{"compound": "ScGaTeO6", "space_group": "No. 163", "method": "r2SCAN+SOC", "spin-orbit-induced spin splitting in the valence band [meV]": 0.00, "α (VB spin splitting) [eV Å]": 0.00, "SOC-induced conduction-band spin splitting [meV]": 0.00, "conduction-band spin-splitting constant α [eV Å]": 0.00}
{"compound": "Ba2OS", "space_group": "No. 62", "method": "r2SCAN+SOC", "spin-orbit-induced spin splitting in the valence band [meV]": 0.00, "α (VB spin splitting) [eV Å]": 0.00, "SOC-induced conduction-band spin splitting [meV]": 0.00, "conduction-band spin-splitting constant α [eV Å]": 0.00}
{"compound": "Te3Br", "space_group": "No. 2", "method": "r2SCAN+SOC", "spin-orbit-induced spin splitting in the valence band [meV]": 0.00, "α (VB spin splitting) [eV Å]": 0.00, "SOC-induced conduction-band spin splitting [meV]": 0.00, "conduction-band spin-splitting constant α [eV Å]": 0.00}
{"compound": "K3HfS3", "space_group": "C2/m", "method": "r2SCAN+SOC", "spin-orbit-induced spin splitting in the valence band [meV]": 0.00, "α (VB spin splitting) [eV Å]": 0.00, "SOC-induced conduction-band spin splitting [meV]": 0.00, "conduction-band spin-splitting constant α [eV Å]": 0.00}
{"compound": "Pb4InSb3O13", "space_group": "No. 160", "method": "r2SCAN+SOC", "spin-orbit-induced spin splitting in the valence band [meV]": 1, "SOC-induced conduction-band spin splitting [meV]": 0.00}
{"compound": "KGaSb4", "space_group": "Pnma", "method": "r2SCAN+SOC", "spin-orbit-induced spin splitting in the valence band [meV]": 0.00, "α (VB spin splitting) [eV Å]": 0.00, "SOC-induced conduction-band spin splitting [meV]": 0.00, "conduction-band spin-splitting constant α [eV Å]": 0.00}
{"compound": "Sr3Cu2Cd2As4", "space_group": "No. 164", "method": "r2SCAN+SOC", "spin-orbit-induced spin splitting in the valence band [meV]": 0.00, "α (VB spin splitting) [eV Å]": 0.00, "SOC-induced conduction-band spin splitting [meV]": 0.00, "conduction-band spin-splitting constant α [eV Å]": 0.00}
{"compound": "C12H8CdN10S2", "space_group": "Aea2", "method": "r2SCAN+SOC", "spin-orbit-induced spin splitting in the valence band [meV]": 2, "SOC-induced conduction-band spin splitting [meV]": 0.00}
{"compound": "YAgMo2O8", "space_group": "No. 12", "method": "r2SCAN+SOC", "spin-orbit-induced spin splitting in the valence band [meV]": 0.00, "α (VB spin splitting) [eV Å]": 0.00, "SOC-induced conduction-band spin splitting [meV]": 0.00, "conduction-band spin-splitting constant α [eV Å]": 0.00}
{"compound": "CsRbSe5", "space_group": "No. 8", "method": "r2SCAN+SOC", "spin-orbit-induced spin splitting in the valence band [meV]": 0.00, "SOC-induced conduction-band spin splitting [meV]": 11, "conduction-band spin-splitting constant α [eV Å]": 0.10}
{"compound": "Rb3K4AgCl8", "space_group": "C2/m", "method": "r2SCAN+SOC", "spin-orbit-induced spin splitting in the valence band [meV]": 0.00, "α (VB spin splitting) [eV Å]": 0.00, "SOC-induced conduction-band spin splitting [meV]": 0.00, "conduction-band spin-splitting constant α [eV Å]": 0.00}
{"compound": "Ba3Pb2MgO6", "space_group": "P-3m1", "method": "r2SCAN+SOC", "spin-orbit-induced spin splitting in the valence band [meV]": 0.00, "α (VB spin splitting) [eV Å]": 0.00, "SOC-induced conduction-band spin splitting [meV]": 0.00, "conduction-band spin-splitting constant α [eV Å]": 0.00}